compound	case	theory	remark	nearest surface Ta distance from adsorbate Cl [angstrom]	longest intra-adsorbate Cl-Si bond length [angstrom]
SiCl<sub>4</sub> adsorbate on Si-terminated TaSi<sub>2</sub>(10-12) bearing 17.7 Ta atoms nm⁻²	simulation cell of 1.53 nm² in the surface plane	rev-vdW-DF2	the surface itself rearranges; an adsorbed state may be short-lived; it may split as it lands; the layer has a lower arrangement that the search missed	2.60	2.15